Computed values

The reaction Hf(NMe2)4 → C8H23HfN4* + H* (by C-H scission; Hf(NMe2)4 = tetrakis(dimethylamido)hafnium) at a full inhibitor layer of acetic acid (bound by AcOH → C2H3O2* + ½ H2; 7.6 per nm²) on pristine Ru(0001) (slab cell with a surface area of 1.57 nm²) was studied in r²SCAN+rVV10 (remark: not checked against measurements; a product has no bond to the surface, and might desorb; the inhibitors move aside, over an unknown barrier), where its energy of the adsorbed products relative to the separated reactants equals 0.97 eV. Within rev-vdW-DF2, CHOH(a) → COH(a) + H(a) on the Mo(110) facet (remark: not checked against measurements) is found to have a reaction energy for separately adsorbed reactants and products of -0.76 eV.